First-principles data

an isolated pair of neutral Ar and Cd atoms, lowest electronic state found, relative to the separate atoms
functional: scalar-relativistic ωB97M-V
remark: not checked against measurements
interaction energy (0.25 Å apart): 9074.6 eV
interaction energy (0.3 Å apart): 6063.1 eV
interaction energy (0.35 Å apart): 4140.5 eV
interaction energy (0.4 Å apart): 2897.0 eV
interaction energy (0.5 Å apart): 1558.5 eV
interaction energy (0.6 Å apart): 917.1 eV

clean (0001) facet of Ru, reaction HfCp(NMe2)3 → Hf(C5H5)(NMe2)2* + NMe2* (HfCp(NMe2)3 = (cyclopentadienyl)tris(dimethylamido)hafnium) at a full inhibitor layer of butanethiol (bound by BuSH → C4H9S* + ½ H2; 5.7 per nm²), less one molecule per cell,, 1.57 nm² cell, gas at 10 Pa
functional: transition-state theory on r2SCAN+rVV10
remark: not checked against measurements; from a constrained structure, not a true saddle; with estimated vibrations
log10 of the prefactor of the reaction from the adsorbed state in s⁻¹ (250 °C): 8.4
log10 of the rate constant of the reaction from the adsorbed state in s⁻¹ (250 °C): -41.7

Si, Zn interstitial, charge +1, spin 1/2, about Td symmetry, nucleus: Zn with 10 Si at 2.47 to 2.77 Å, part of the defect and with the most spin
functional: PBEsol on HSE06 geometries
remark: probably depends on the cell's size
quadrupole coupling eQVzz/h of ⁶⁷Zn: 0.00 MHz
net spin on the atom (in its Voronoi cell): 0.157 electrons

the gas-phase protolysis HfCl4 + HI → HfCl3I + HCl
functional: r2SCAN-D4//ωB97X-D3(BJ)
remark: the same calculation in ωB97M-V missed its lab check on transition metals' reaction enthalpies
reaction enthalpy at 298 K: 17.8 kJ/mol

CoCl2(10-14), reaction Co(CO)* + 2 Cl* → Co vacancy + CoCl2(CO)(g) at a top Co atom (originally bonded to 5 Cl), 1.49 nm² cell
functional: r2SCAN+rVV10
remark: not checked against measurements; another spin state is close in energy
desorption energy of the etch product: 2.69 eV

gaseous SbH(NHMe)2, name: hydridobis(methylamido)antimony
functional: ωB97M-V//ωB97X-D3(BJ)
change in the cation's energy on relaxing from the neutral's geometry: -0.52 eV

reaction [Mg(H2O)6]²⁺ + C3H2O4²⁻ ⇌ [Mg(C3H2O4)(H2O)4] + 2 H2O in aqueous solution, ligand, in any protonation state: malonate
functional: PBE0-D3(BJ)/SMD//B3LYP-D4 with 12 explicit outer waters
remark: the same calculation in ωB97M-V/SMD missed its lab check; the method's mean absolute error on like measurements is 2.2 log units
log10 of the binding constant at 25 °C: 4.5

alpha-quartz SiO2 [#154], F interstitial, in its lowest form at each charge
functional: HSE
remark: not checked against measurements
relaxation volume (charge 0): 27.0 Å³